- chalcopyrite zinc silicon arsenide: r²SCAN (remark: signs depend on the cell's orientation) linear EO (Pockels) coefficient r63 -2.62 pm/V, linear EO (Pockels) coefficient r41 -2.51 pm/V
- IrSi3As2 (P1, no. 1): r²SCAN (remark: signs depend on the cell's orientation) linear EO (Pockels) coefficient r62 0.34 pm/V, linear EO (Pockels) coefficient r13 0.31 pm/V, linear EO (Pockels) coefficient r22 -0.31 pm/V, linear EO (Pockels) coefficient r52 0.29 pm/V, linear EO (Pockels) coefficient r41 0.29 pm/V, linear EO (Pockels) coefficient r43 0.22 pm/V
- KTbGeS4 (P2_1, no. 4): r²SCAN and r²SCAN+rVV10 (remark: signs depend on the cell's orientation) linear EO (Pockels) coefficient r63 -0.23 pm/V, linear EO (Pockels) coefficient r41 -0.04 pm/V
- SrZn(AsO4)(OH) (P2_12_12_1, no. 19): r²SCAN (remark: signs depend on the cell's orientation) linear EO (Pockels) coefficient r41 -0.34 pm/V, linear EO (Pockels) coefficient r63 -0.19 pm/V, linear EO (Pockels) coefficient r52 -0.17 pm/V
- sodium chlorate (P2_13, no. 198): r²SCAN (remark: signs depend on the cell's orientation) linear EO (Pockels) coefficient r41 -0.21 pm/V
- ordered Sc0.5Al0.5N (Pmc2_1, no. 26): r²SCAN (remark: signs depend on the cell's orientation) linear EO (Pockels) coefficient r23 -2.04 pm/V, linear EO (Pockels) coefficient r13 -2.03 pm/V, linear EO (Pockels) coefficient r51 -1.01 pm/V, linear EO (Pockels) coefficient r42 -0.80 pm/V, linear EO (Pockels) coefficient r33 -0.24 pm/V
- germanium dioxide (Cc, no. 9): r²SCAN (remark: signs depend on the cell's orientation) linear EO (Pockels) coefficient r11 -1.85 pm/V, linear EO (Pockels) coefficient r53 1.05 pm/V, linear EO (Pockels) coefficient r21 0.71 pm/V, linear EO (Pockels) coefficient r31 0.70 pm/V, linear EO (Pockels) coefficient r23 0.69 pm/V, linear EO (Pockels) coefficient r42 0.45 pm/V
- AgZn3InS5 (P1): r²SCAN (remark: signs depend on the cell's orientation) linear EO (Pockels) coefficient r11 -2.60 pm/V, linear EO (Pockels) coefficient r31 1.34 pm/V, linear EO (Pockels) coefficient r53 1.23 pm/V, linear EO (Pockels) coefficient r21 1.20 pm/V, linear EO (Pockels) coefficient r62 1.06 pm/V, linear EO (Pockels) coefficient r13 -0.24 pm/V